First-principles data

compound & symmetry & method & result \\
\hline
Rb$_2$Li$_2$HfO$_4$ & No. 12 & r²SCAN & n-type DOS effective mass 1.3 m₀; N$_c$ at 300 K 3.5e+19 cm^-3; energy difference between the first and second conduction bands 0.96 eV; effective mass of holes 3.1 m₀; hole density-of-states effective mass 3.3 m₀; hole effective density of states (Nv) at 300 K 1.5e+20 cm^-3 \\
TlCr$_2$PaO$_8$ & No. 12 & r²SCAN & average volume of thallium atoms by Bader partitioning 29.9 Å³; average volume of chromium atoms by Bader partitioning 8.1 Å³; average volume of protactinium atoms by Bader partitioning 16.1 Å³; average volume of oxygen atoms by Bader partitioning 18.1 Å³ \\
BiNiIrO6 & P42nm & r²SCAN+U & hole effective mass in the ab plane 7.2 m₀; c-axis hole effective mass 24 m₀ \\
MgHfPt$_4$Zn$_2$ & No. 123 & r²SCAN & Hf 5d contribution to N(E$_F$) in states per eV per Hf atom 0.54; Pt 5d contribution to N(E$_F$) in states per eV per Pt atom 0.16; Zn 3d contribution to N(E$_F$) in states per eV per Zn atom 0.005 \\